Calculated properties

Compound  Space group  Theory  Formation enthalpy [eV per atom]
rhombohedral KMg2Cd2Sb3  R-3m, No. 166  PBEsol+D3(BJ)  -0.28